Li7Au2 in P-31m; vdW-DF-cx; N(E) within ~0.2 eV of E_F 0.329 states/eV per atom
Ag3Ti2 in I4/mmm; HSE06 hybrid DFT; N(E) within ~0.2 eV of E_F 0.463 states/eV per atom; electron spin polarization in an energy window around E_F 1.45 %; elastic stiffness c11 116.7 GPa; elastic stiffness c12 123.9 GPa; elastic stiffness c13 78.14 GPa; elastic stiffness c33 152.7 GPa
Mo4W5Ta in P4/mmm, +3% biaxial (001) strain at constant perpendicular cell length; rSCAN (remark: doubtful); N(E) within ~0.2 eV of E_F 0.526 states/eV per atom
Au5Cu in P2/m; optB86b-vdW; N(E) within ~0.2 eV of E_F 0.277 states/eV per atom
Pt2ZrSe3Te3 in P3m1; r2SCAN+rVV10; N(E) within ~0.2 eV of E_F 0.214 states/eV per atom
ordered Sn0.5Si0.5Sb0.25P0.25As0.5 in C2; EV93; N(E) within ~0.2 eV of E_F 0.140 states/eV per atom
SnLa in Pm-3m; PBEsol+SOC; N(E) within ~0.2 eV of E_F 1.456 states/eV per atom
CuMg3Ba4 in P4/mmm; DFT (PBEsol); N(E) within ~0.2 eV of E_F 1.010 states/eV per atom